Simulation summary

HSE06 ΔSCF on r²SCAN+rVV10 geometries run on clean amorphous InGaZnO4 surface, surface Zn atom (bonded to 3 O, and to Cl of the adsorbate; 1.6 Å below the adsorbate-free surface's top heavy atom) beside intact adsorbed AlMe2Cl, surface coverage 0.86 nm⁻² (remark: its lab check passed, but had no case like this; one small patch, and a learned potential made the glass; its calibration, in a metal, may not carry over; at best metastable, as a reacted form is lower) finished: E_B(Zn 2p3/2) (adsorbate-free surface E_vac = 0, calibrated to one experimental line) = 1027.65 eV
HSE06 ΔSCF on r²SCAN+rVV10 geometries run on hydroxylated wurtzite ZnO(0001) with a bridging OH density of 5.6 × 10¹⁴ cm⁻², surface Zn atom (bonded to 3 O, and to Cl of the adsorbate; 1.3 Å below the adsorbate-free surface's top heavy atom) beside intact adsorbed MoO2Cl2, surface coverage 0.92 nm⁻² (remark: its lab check passed, but had no case like this; the slab has an unscreened polarization field; partly dissociated, with a bond stretched by over 18%; the slab's own field lowers the top's lines by roughly 0.2 eV against the substrate's; its calibration, in a metal, may not carry over; a bond of the surface opens) finished: E_B(Zn 2p3/2) (adsorbate-free surface E_vac = 0, calibrated to one experimental line) = 1024.48 eV